Calculated properties

| formula | space group | theory | result |
|---|---|---|---|
| BiBr2I | C2/m | r2SCAN+D3 | hole effective mass in the heaviest direction 2.65 m0; hole DOS mass 4.31 m0; VB1–VB2 splitting at the VBM 0.22 eV; minimum VB1–VB2 splitting over states near the VBM 0.04 eV; limited conduction-band density-of-states mass 0.99 m0 |
| Ba2O6PoTi | R-3 | DFT (r2SCAN) | hole effective mass in the heaviest direction 0.43 m0; VB1–VB2 splitting at the VBM 1.60 eV; smallest splitting between the lowest and next conduction bands near the conduction band minimum 0.07 eV; minimum VB1–VB2 splitting over states near the VBM 1.41 eV |
| AlO4Sb | I4_1md | DFT (r2SCAN) | hole effective mass in the heaviest direction 1.92 m0; VB1–VB2 splitting at the VBM 0.69 eV; smallest splitting between the lowest and next conduction bands near the conduction band minimum 2.35 eV; minimum VB1–VB2 splitting over states near the VBM 0.61 eV; energy separation between the CBM and the opposite-spin conduction band edge 0.00 eV; depth of the highest opposite-spin valence state below the valence band maximum 0.00 eV |
| GeHfO4 | I4_1/a | DFT (r2SCAN) | hole effective mass in the heaviest direction 29.19 m0; VB1–VB2 splitting at the VBM 0.00 eV; smallest splitting between the lowest and next conduction bands near the conduction band minimum 0.63 eV; minimum VB1–VB2 splitting over states near the VBM 0.00 eV; energy separation between the CBM and the opposite-spin conduction band edge 0.00 eV; depth of the highest opposite-spin valence state below the valence band maximum 0.00 eV |
| Au3RbSe2 | P-3m1 | r2SCAN+rVV10 | hole effective mass in the heaviest direction 0.96 m0; VB1–VB2 splitting at the VBM 0.00 eV; smallest splitting between the lowest and next conduction bands near the conduction band minimum 1.07 eV; minimum VB1–VB2 splitting over states near the VBM 0.00 eV |
| NbO3Tl | Pm-3m | DFT (r2SCAN) | hole effective mass in the heaviest direction 0.51 m0; VB1–VB2 splitting at the VBM 2.44 eV; smallest splitting between the lowest and next conduction bands near the conduction band minimum 0.00 eV; minimum VB1–VB2 splitting over states near the VBM 2.34 eV; energy separation between the CBM and the opposite-spin conduction band edge 0.00 eV; depth of the highest opposite-spin valence state below the valence band maximum 0.00 eV |
| CuRbSe4Y2 | Cmcm | r2SCAN+rVV10 | hole effective mass in the heaviest direction 2.43 m0; VB1–VB2 splitting at the VBM 0.16 eV; smallest splitting between the lowest and next conduction bands near the conduction band minimum 0.00 eV; minimum VB1–VB2 splitting over states near the VBM 0.09 eV; averaged effective mass of the heavier carrier type (electron or hole) 0.73 m0; contrast in directionality between electrons and holes 4.4 |
| CaH4I2Si2 | C2/m | DFT (r2SCAN) | hole effective mass in the heaviest direction 21.9 m0; VB1–VB2 splitting at the VBM 0.33 eV; smallest splitting between the lowest and next conduction bands near the conduction band minimum 0.45 eV; minimum VB1–VB2 splitting over states near the VBM 0.25 eV; r2SCAN hole effective mass averaged in the layer plane 0.36 m0 |
| cubic double perovskite AlO6SbSr2 | - | DFT (r2SCAN) | hole effective mass in the heaviest direction 1.71 m0; VB1–VB2 splitting at the VBM 0.00 eV; smallest splitting between the lowest and next conduction bands near the conduction band minimum 2.90 eV; minimum VB1–VB2 splitting over states near the VBM 0.00 eV; energy separation between the CBM and the opposite-spin conduction band edge 0.00 eV; depth of the highest opposite-spin valence state below the valence band maximum 0.00 eV |
| Cs2HfI6 | P-3m1 | r2SCAN+rVV10 | hole effective mass in the heaviest direction 1.55 m0; VB1–VB2 splitting at the VBM 0.21 eV; smallest splitting between the lowest and next conduction bands near the conduction band minimum 0.00 eV; minimum VB1–VB2 splitting over states near the VBM 0.00 eV; energy separation between the CBM and the opposite-spin conduction band edge 0.00 eV; depth of the highest opposite-spin valence state below the valence band maximum 0.00 eV |
| BiCsO2 | C2/c | DFT (r2SCAN) | hole effective mass in the heaviest direction 11.38 m0; hole DOS mass 4.12 m0; VB1–VB2 splitting at the VBM 0.79 eV; minimum VB1–VB2 splitting over states near the VBM 0.56 eV |
| RbPbBr3 | P4/mbm | r2SCAN+rVV10 | hole effective mass in the heaviest direction 0.32 m0; VB1–VB2 splitting at the VBM 1.18 eV; smallest splitting between the lowest and next conduction bands near the conduction band minimum 0.25 eV; minimum VB1–VB2 splitting over states near the VBM 1.04 eV |